Computed values

1. 4-formula-unit perovskite SrTiO3 cell containing 2 Sc in place of Ti and 1 vacant O site, Cm symmetry, lowest in energy of the configurations tested, zero-stress cell, axes apc ≤ bpc ≤ cpc, single domain at constant strain and 0 K: LDA (remark: the same calculation in r2SCAN+rVV10 missed its lab check; the cell is polar, so this may be a frozen ferroelectric's response; omits the quantum motion that keeps real SrTiO3 non-polar) smallest principal value of the zero-frequency dielectric tensor 28.5, intermediate principal component of the diagonalized static dielectric tensor 29.3, maximum static dielectric eigenvalue ε_max 32.9
2. gas-phase dissociative electron attachment e⁻ + Ga(O)Me → GaO⁻ + CH3: CCSD(T)//ωB97X-D3(BJ) (remark: not checked against measurements) thermochemical threshold Eth(0 K) 0.34 eV
3. gaseous Re(O)H⁻, quartet, anion of: hydridooxorhenium: ωB97X-D3(BJ) zero-point energy 0.205 eV
4. clean Ru(0001), reaction Ru(tmm)(CO)3 → C7H5O3Ru* + H* (by C-H scission; Ru(tmm)(CO)3 = tricarbonyl(trimethylenemethane)ruthenium) at a full inhibitor layer of pentanenitrile (bound by BuCN → C5H8N* + ½ H2; 2.5 per nm²), 1.57 nm² periodic slab, gas held at 10 Pa: transition-state theory on optB88-vdW//r2SCAN+rVV10 (remark: not checked against measurements; with estimated vibrations) Arrhenius activation energy for reaction from the adsorbed state (250 °C) 1.11 eV, log10 of the rate constant from the adsorbed state in s⁻¹ at 250 °C 1.8, log10(k_−1/s⁻¹) for the reverse step at 250 °C 9.3, log10 of the reactive uptake coefficient at 250 °C -8.7
5. gas-phase dissociation 1-C4H8⁺ → C2H5 + C2H3⁺, parent molecule: 1-butene: ωB97M-V//ωB97X-D3(BJ) (remark: not checked against measurements) ΔE_diss(0 K) 3.40 eV
6. Mo(cyclo[CCHCHCHCH])(CH2CHCH2)(CO)2 on Mo(111): RPBE//rev-vdW-DF2 (remark: the same calculation in rev-vdW-DF2 missed its lab check; some starts fell apart, so it may be short-lived) formation energy ΔEf with respect to solid molybdenum and gaseous CH4, H2O and H2 11.91 eV
7. hydrogen diffusion along the coincidence-site-lattice interface between rhodium (111) and titanium-terminated TiN(111), commensurate 16:13 interface supercell, rotated 13.9°, TiN strained -0.4%/-0.4%: r²SCAN (remark: this method missed its lab check; an idealized interface) substitutional hydrogen energy relative to the most stable hydrogen state there 1.25 eV, excess energy of H on an interstitial site over the most favorable H configuration there 0.00 eV
8. CHCl2 + H⁻ channel of DEA to gaseous CH2Cl2: r2SCAN-D4//ωB97X-D3(BJ) (remark: not checked against measurements) thermochemical threshold Eth(0 K) 3.12 eV